amorphous InGaZnO4 of low density (5.53 g/cm³), O atom (bonded to 2 Ga and 1 Zn; 3.66 Å from the defect) at interstitial H (charge +1; as a hydroxyl; nearest metals Zn at 2.5 Å, In at 2.6 Å, In at 2.6 Å, In at 2.7 Å and Ga at 2.9 Å) / r2SCAN (remark: such values missed their lab check; a learned potential made the glass) / ¹⁷O quadrupole coupling C_Q (eQV_zz/h) 5.67 MHz / asymmetry parameter of the nuclear quadrupole interaction 0.14